1. SiO2(101) (α-cristobalite, 4.9 single silanols/nm²), band of the O-H stretch of hydrogen-bonded OH bonded to Si (the higher in wavenumber of 2 such; one mode per cell) at the reacting site after the step O-H* + Mo(NMe2)4 → O-Mo(NMe2)3* + HNMe2, cell area 1.6 nm²: r2SCAN+rVV10 (remark: such values missed their lab check in r2SCAN+rVV10; the product may have lower forms; rough for a hydrogen-bonded group) anharmonic wavenumber estimated from a Morse potential 3324 cm^-1